{"compound": "Li2S2O6·2H2O", "space_group": "Pnma", "method": "r²SCAN+rVV10 shifted to the HSE06 gap", "photon energy at which the direct absorption coefficient reaches 1 μm⁻¹ [eV]": 7.41, "calculated absorption onset energy minus bandgap [eV]": 0.01, "photon energy at which the direct absorption coefficient reaches 10 μm⁻¹ [eV]": 7.42, "direct optical absorption coefficient α at λ = 589 nm [per μm]": 0.00, "ideal solar cell efficiency for a 0.5 μm thick absorber with direct absorption only [%]": 0.0}
{"compound": "KPO2NH", "space_group": "R-3", "method": "r²SCAN + SOC", "r2SCAN band gap with spin-orbit coupling [eV]": 6.07}
{"compound": "PdPbO2", "space_group": "Imma, No. 74", "method": "DFT-r2SCAN", "real permittivity ε′ at 633 nm": 12, "imaginary relative permittivity (2nk) at 633 nm": 3.7}
{"compound": "sulvanite-type TaCu3S4", "method": "DFT-r2SCAN", "formation energy [eV per atom]": -0.72}
{"compound": "Fe2Ca2Si2C", "space_group": "C2/m, No. 12", "method": "DFT-r2SCAN", "magnetic moment [μB/atom]": 0.00}
{"compound": "PuScRbBr6", "space_group": "P-31c, No. 163", "method": "r²SCAN+rVV10", "μ_0M_s [T]": 0.21}
{"compound": "GaNi9Sr2", "space_group": "Cmmm, No. 65", "method": "DFT-r2SCAN", "modulus of rigidity [GPa]": 57.1, "Young's modulus (Y) [GPa]": 148, "Poisson ratio (ν)": 0.30, "crystallographic density D_x [g/cc]": 7.43, "bulk modulus −V(∂P/∂V) [GPa]": 122, "universal anisotropy index (5G_V/G_R + K_V/K_R − 6)": 0.21}
{"compound": "C11H17NO", "space_group": "C2, No. 5", "method": "r²SCAN+rVV10", "V_zz(O) [×10²¹ V/m²]": 16.0, "O-site field-gradient asymmetry parameter": 0.93, "magnitude of the O quadrupole coupling constant [MHz]": 9.92, "position of the highest-frequency peak in the oxygen NQR spectrum [MHz]": 2.65, "V_zz(N) [×10²¹ V/m²]": -10.4, "N-site field-gradient asymmetry parameter": 0.02}
{"compound": "TiZrSc2O", "space_group": "P4/mmm, No. 123", "method": "DFT-r2SCAN", "real permittivity ε′ at 633 nm": -1.7, "imaginary relative permittivity (2nk) at 633 nm": 18}
{"compound": "PuRhSrO6", "space_group": "P-31c, No. 163", "method": "DFT-r2SCAN", "splitting between the top valence band and the next same-spin band [eV]": 0.00}
{"compound": "Ni5SiSb", "space_group": "P4/mmm, No. 123", "method": "DFT-r2SCAN", "interband imaginary permittivity ε″ at 3 eV": 9.0, "interband imaginary permittivity ε″ at 5 eV": 8.3}
{"compound": "YBiB2O6", "space_group": "R-3, No. 148", "method": "r²SCAN shifted to the HSE06 gap", "photon energy at which the direct absorption coefficient reaches 1 μm⁻¹ [eV]": 5.27, "calculated absorption onset energy minus bandgap [eV]": 0.11, "photon energy at which the direct absorption coefficient reaches 10 μm⁻¹ [eV]": 5.42, "direct optical absorption coefficient α at λ = 589 nm [per μm]": 0.00, "ideal solar cell efficiency for a 0.5 μm thick absorber with direct absorption only [%]": 0.0}